* Mg₃SbI₃ in Pm3̄m: r2SCAN+rVV10, averaged at 300 K mean hole mass 0.58 mₑ
* LuY₃Te₄ in Pm3̄m: r2SCAN, for the best-conducting or the mean polarisation energy of the lowest plasmon for the best-conducting or the mean polarisation 2.42 eV
* PbTeI₆ in R3, gap: HSE06, wavelength: 589, thickness: 500: PBE with spin-orbit coupling, by independent particles and with the shift to HSE06's gap electronic permittivity by independent particles with spin-orbit coupling 9.39
* CaMg(TeO₃)₂ in P2₁/c: r2SCAN magnetic moment 0.0 μB/atom
* PbHg2F6 in P-3m1: r2SCAN magnetic moment 0.0 μB/atom
* AgBiHgI₆ in P312: HSE06 with spin-orbit coupling spin splitting at the conduction edge in HSE06 183 meV, band gap with spin-orbit coupling in HSE06 1.61 eV, spin splitting at the valence edge in HSE06 0.000 meV, Rashba coefficient of the valence edge in HSE06 0.03 eV Å, excess of the least direct gap over the band gap with spin-orbit coupling in HSE06 0.03 eV, valley splitting of the valence edge in HSE06 0.000 meV
* TlF in P4/nmm: r2SCAN+rVV10 formation energy -1.9 eV/atom [experiment: TlF (Pbcm): formation enthalpy = -324.6 kJ/mol (298 K)]
* CsSb2I7 in Fmm2: r2SCAN+rVV10 volume 44 Å³/atom
* HfBe₂ in P6₃/mmc: r2SCAN formation energy -0.2 eV/atom
* Ta3SeS5 in P31m: r2SCAN+rVV10 volume 20 Å³/atom
* cubic silver oxide in Pn3̄m: r2SCAN hole mass in the heaviest direction 1.13 mₑ, holes' distance to the next band at their edge 0.00 eV, electrons' least distance to the next band, among the states near their edge 2.23 eV, holes' least distance to the next band, among the states near their edge 0.00 eV
* NbHS₂ in R3m: rev-vdW-DF2 density 4.37 g/cm³, energy above competing phases -20 meV/atom